Simulation summary

Ba₂ZrS₂Se₂ (I4/mmm, tetragonal) by PBEsol -> lowest Γ-point phonon frequency excluding acoustic modes (imaginary reported as negative) 51.75 cm-1, directionally averaged lattice thermal conductivity κL at room temperature 1.926 W/m-K, lattice contribution to the thermal conductivity normal to the c axis at room temperature 2.301 W/m-K, lattice contribution to the c-axis thermal conductivity at room temperature 1.177 W/m-K, average lattice thermal conductivity of the isotopically pure crystal at room temperature 1.944 W/m-K